Simulation summary

Crystal & Space group & Functional & Shear modulus [GPa] & E-modulus [GPa] & ν & Density [g cm⁻³] & Bulk modulus (K) [GPa] & Universal anisotropy factor AU \\
\hline
Ge₃Ni₂Y₃ & #63 & r²SCAN & 66.5 & 164 & 0.23 & 6.58 & 101 & 0.05 \\
Pd₄Pt₅Zn₄ & #87 & r²SCAN & 57.7 & 158 & 0.37 & 14.6 & 198 & 1.1 \\
La₃Si₄Zn₂ & #12 & r²SCAN & 65.9 & 158 & 0.20 & 5.53 & 85.2 & 0.17 \\
BiO₆RuSc & #163 & r²SCAN & 71.6 & 180 & 0.25 & 6.64 & 116 & 0.57 \\